DFT results

HfO$_{2}$(001) (monoclinic, clean surface), N atom (in C10H30N5Ta; bonded to 2 C and Ta, and to Hf of the surface; N-C 1.48 Å, N-Ta 2.70 Å, N-surface Hf 2.25 Å) of reacted Ta(NMe2)5 (split into C8H24N4Ta (on Hf and O) and C2H6N (on Hf)), 0.95 nm⁻² coverage
functional: PBEsol ΔSCF on r²SCAN+rVV10 geometries
remark: not checked against measurements; the surface is metastable, as it has a lower form; includes a rearrangement of the slab; other products may be lower
shift of the N 1s binding energy relative to N bonded to 2 C and Ta in gaseous Ta(NMe2)5, mean over 5 alike atoms: 0.05 eV